Calculations on Na$_4$NpO$_5$ [I4/m] with Boltzmann equation in r2SCAN+U (remark: without scattering by spins) yield a lattice thermal conductivity along the least conductive direction at 300 K (r2SCAN+U) of 5.41 W/m·K and a Tr(κ$_{ph}$)/3 at 300 K from the phonon Boltzmann equation at the r2SCAN+U level of 6.30 W/m·K.